Simulation summary

Formula & Space group & System & Theory & Remark & Result \\
\hline
FeSbO4 & I41/a & at 6 GPa & r2SCAN & - & atomic volume 10.3 Å³ per atom \\
Ag2CdSiSe2Te2 & Cm & - & PBEsol & - & enthalpy of formation -0.21 eV/atom \\
LaCuO3 & R-3c & - & RPA@r2SCAN & - & enthalpy of formation -2.14 eV/atom \\
As4Se2S3 & C2/c & - & rev-vdW-DF2 & without LO-TO splitting & maximum zone-center phonon frequency (no LO-TO splitting) 349 cm⁻¹ \\
delta′-dititanium nitride & I41/amd & +2.4% strain applied along the [001] axis & WC & - & mean density of states in a window of roughly ±0.2 eV centred on EF 0.405 states/eV per atom; strain energy 6.069 meV/atom; applied uniaxial stress (σ > 0 for tension) 6.552 GPa \\
Co3Cu2AgSb6 & R-3 & - & r2SCAN+rVV10 & - & calculated band-gap energy 0.00 eV \\
ordered Mg0.5Zn1.5SnO3 & P4mm & - & PBEsol+D3(BJ) & doubtful: the gap is so narrow that the bands may be inverted & me* 0.29 m₀ \\
CuBSSe & Cc & (100) biaxial strain, ε = +1.6% & PBEsol & - & hole eff. mass (directional harmonic avg.) 0.366 m₀; median photon energy hν for optical transitions 4.762 eV; strain energy 5.364 meV/atom; mean biaxial stress (tension positive) 3.571 GPa \\
Zr2VMnGe2 & P-4m2 & - & LDA & - & bulk modulus K 167 GPa \\
tetradymite-type Bi2Te2Se & - & +4.5% strain applied along the [11-20] axis & rVV10 & - & atomic volume 34.4 Å³ per atom \\
TaFeIrNi & Pmmm & - & LDA & - & enthalpy of formation -0.42 eV/atom \\
CdLaPd2 & R-3m & - & PBEsol & - & reflectance at 589 nm 48.63 %; real part of the complex refractive index at 589 nm 2.068; 589 nm extinction coefficient 2.587; real part of the complex refractive index at 193 nm 1.157; 193 nm extinction coefficient 1.941 \\